DFT results

compound & case & functional & remark & result \\
\hline
a-InGaZnO (In:Ga:Zn = 3:1:1) & O atom (bonded to 1 In, 1 Ga and 1 Zn; 3.87 Å from the defect) at interstitial H (charge -1; as H on metal; nearest metals In at 1.8 Å, In at 1.9 Å, In at 3.1 Å, In at 3.3 Å and Ga at 3.4 Å) & r2SCAN & such values missed their lab check; a learned potential made the glass; usually not the lowest form at this charge & oxygen-17 quadrupolar coupling C_Q 4.35 MHz; asymmetry ηQ of the quadrupole coupling tensor 0.46 \\
a-InGaZnO (In:Ga:Zn = 1:2:1) & O atom (bonded to 1 In and 3 Ga; 2.67 Å from the defect) at an O vacancy (charge 0; the missing O was bonded to 1 In and 3 Ga; nearest metals Ga at 1.4 Å, In at 2.0 Å, Ga at 2.3 Å, Ga at 2.6 Å and Ga at 3.5 Å) & r2SCAN & such values missed their lab check; a learned potential made the glass; the sign means little, as η is near 1 & oxygen-17 quadrupolar coupling C_Q -3.18 MHz; asymmetry ηQ of the quadrupole coupling tensor 0.97 \\
a-InGaZnO (In:Ga:Zn = 3:2:1) & O atom (bonded to 2 In and 1 Ga; 3.35 Å from the defect) at an O vacancy (charge +2; the missing O was bonded to 2 In and 1 Ga; nearest metals Ga at 2.1 Å, In at 2.4 Å, In at 2.4 Å, In at 3.5 Å and Ga at 3.7 Å) & LAK on r²SCAN geometries & such values missed their lab check; a learned potential made the glass & oxygen-17 quadrupolar coupling C_Q 5.06 MHz \\
a-InGaZnO (In:Ga:Zn = 4:1:1) & O atom (bonded to 4 In; 3.38 Å from the defect) at interstitial H (charge +1; as a hydroxyl; nearest metals In at 2.4 Å, In at 2.6 Å, In at 2.7 Å, Ga at 2.8 Å and Ga at 2.8 Å) & HSE06 on r²SCAN geometries & such values missed their lab check; a learned potential made the glass; includes a lasting rearrangement of the glass & oxygen-17 quadrupolar coupling C_Q -1.45 MHz \\